{"formula": "Pd3Cu4", "sg": "#71", "xc": "EAM (force field)", "remark": "doubtful: it relaxed to a cell whose proportions differ from the given one's by over 8%", "modulus of rigidity (Hill average) [GPa]": 35.88, "Hill-averaged Young's modulus [GPa]": 99.21, "Poisson's ratio (Voigt–Reuss–Hill average)": 0.383, "longitudinal sound velocity vl (polycrystalline) [km/s]": 4.288, "isotropic aggregate VS [km/s]": 1.870, "θD from the mean sound velocity [K]": 265.6}
{"formula": "Cr2RhCu", "sg": "#123", "xc": "PET-OMat-S (machine-learned potential)", "modulus of rigidity (Hill average) [GPa]": 96.98, "Hill-averaged Young's modulus [GPa]": 254.2, "Γ-point frequency of the computational cell's topmost phonon branch [cm⁻¹]": 272.0, "Poisson's ratio (Voigt–Reuss–Hill average)": 0.311}
{"formula": "LaY2Ni4Zn2", "sg": "C2/m", "xc": "MACE-MPA-0 (machine-learned potential)", "modulus of rigidity (Hill average) [GPa]": 29.93, "Hill-averaged Young's modulus [GPa]": 80.02, "Poisson's ratio (Voigt–Reuss–Hill average)": 0.337, "longitudinal sound velocity vl (polycrystalline) [km/s]": 4.242, "isotropic aggregate VS [km/s]": 2.105, "θD from the mean sound velocity [K]": 265.3}
{"formula": "full-Heusler TiFe2Ge", "sg": "Fm-3m", "xc": "DFT (PBEsol)", "modulus of rigidity (Hill average) [GPa]": 137.5, "Hill-averaged Young's modulus [GPa]": 345.2, "C11 [GPa]": 416.6, "C12 [GPa]": 144.8, "C44 [GPa]": 138.5, "Poisson's ratio (Voigt–Reuss–Hill average)": 0.256}
{"formula": "SrMg2PbTe4", "sg": "#10", "xc": "SevenNet-l3i5 (machine-learned potential)", "modulus of rigidity (Hill average) [GPa]": 16.86, "Hill-averaged Young's modulus [GPa]": 44.07, "Poisson's ratio (Voigt–Reuss–Hill average)": 0.307, "longitudinal sound velocity vl (polycrystalline) [km/s]": 3.287, "isotropic aggregate VS [km/s]": 1.735, "θD from the mean sound velocity [K]": 182.6}
{"formula": "Sr2IrGe", "sg": "#160", "xc": "MACE-MPA-0 (machine-learned potential)", "modulus of rigidity (Hill average) [GPa]": 10.76, "Hill-averaged Young's modulus [GPa]": 28.71, "C11 [GPa]": 58.48, "C12 [GPa]": 31.78, "C13 [GPa]": 11.84, "C33 [GPa]": 42.20}
{"formula": "LuOBr", "sg": "Pmmn", "xc": "r2SCAN+D3(BJ)", "modulus of rigidity (Hill average) [GPa]": 21.07, "Hill-averaged Young's modulus [GPa]": 52.35, "Poisson's ratio (Voigt–Reuss–Hill average)": 0.242}
{"formula": "Ta4CoW5", "sg": "P4/mmm", "xc": "PET-OMat-S (machine-learned potential)", "modulus of rigidity (Hill average) [GPa]": 70.02, "Hill-averaged Young's modulus [GPa]": 191.5, "C11 [GPa]": 336.7, "C12 [GPa]": 209.8, "C13 [GPa]": 183.3, "C33 [GPa]": 341.9}
{"formula": "YNiGeSi", "sg": "#63", "xc": "PET-OMat-S (machine-learned potential)", "modulus of rigidity (Hill average) [GPa]": 53.73, "Hill-averaged Young's modulus [GPa]": 138.2, "Poisson's ratio (Voigt–Reuss–Hill average)": 0.286, "longitudinal sound velocity vl (polycrystalline) [km/s]": 5.439, "isotropic aggregate VS [km/s]": 2.976, "θD from the mean sound velocity [K]": 384.3}
{"formula": "LuLiSn2", "sg": "P4/nmm", "xc": "PET-OMAD-S (machine-learned potential)", "modulus of rigidity (Hill average) [GPa]": 27.15, "Hill-averaged Young's modulus [GPa]": 69.37, "C11 [GPa]": 85.79, "C12 [GPa]": 57.46, "C13 [GPa]": 33.99, "C33 [GPa]": 61.94}
{"formula": "CsInBiH", "sg": "#156", "xc": "DFT (PBEsol)", "modulus of rigidity (Hill average) [GPa]": 11.28, "Hill-averaged Young's modulus [GPa]": 28.58, "C11 [GPa]": 49.57, "C12 [GPa]": 18.22, "C13 [GPa]": 11.40, "C33 [GPa]": 21.49}
{"formula": "BaCaAsBr", "sg": "#166", "xc": "DFT (PBEsol)", "modulus of rigidity (Hill average) [GPa]": 13.71, "Hill-averaged Young's modulus [GPa]": 35.94, "C11 [GPa]": 52.37, "C12 [GPa]": 30.96, "C13 [GPa]": 24.41}